Computed values

At the HSE12 level, Cs2AgAuTe2 (#187) shows a calculated direct gap E_g,dir of 0.498 eV.

At the DFT-PBEsol level, a (10-10) film of Mo2Zn (about 12 Å thick ({211} on the underlying cubic axes), with Al for the outermost Mo) shows a mean nearest-neighbor separation of 2.624 Å, a vertical distance between the top and bottom atoms of 10.22 Å and a nearest-neighbor distance between a substituted site and the rest of the film of 2.650 Å.

According to DFT-PBEsol, Zr2NbCN2 (#164) has an elastic stiffness constant C33 of 464.0 GPa, an elastic stiffness constant C44 of 209.9 GPa, a Poisson's ratio (Hill) of 0.241, a polycrystalline P-wave velocity of 8.245 km s⁻¹, a transverse elastic wave velocity in the polycrystal of 4.819 km s⁻¹ and a Debye temperature from elastic constants of 702.2 K.

At the DFT-r2SCAN level, Ni substituting for Cu (next to 3 Ag and 9 Cu) in Co2AgCu3 (P3m1) (16.7% Ni) shows an average DOS within approximately ±0.4 eV of the Fermi level of 0.563 states/eV per atom and a max. atomic spin moment m_s of 1.952 Bohr magnetons.

According to r2SCAN+SOC, LaPd3In2 (#194) has an average DOS within approximately ±0.4 eV of the Fermi level of 0.518 states/eV per atom.

At the DFT-r2SCAN level, a cadmium atom occupying a vanadium lattice site (Cd_V) in 1T-vanadium disulfide (#164) (substitution level 1/9) shows an average DOS within approximately ±0.4 eV of the Fermi level of 0.536 states/eV per atom, a DOS spin polarization near E_F of 73.98 %, a total magnetic moment per cell of 6.053 Bohr magnetons and a max. atomic spin moment m_s of 1.152 Bohr magnetons.

According to DFT-PBEsol, the (11-20) surface of Y3GeTe2 (P-3m1) (8.5 Å film) has an average DOS within approximately ±0.2 eV of the Fermi level of 0.487 states/eV per atom.

According to PET-OMat-S (machine-learned potential), a (110)-oriented surface of RuNiCuAl2 (#107) (d_slab = 6.3 Å) has a surface energy of 1.8 J/m2.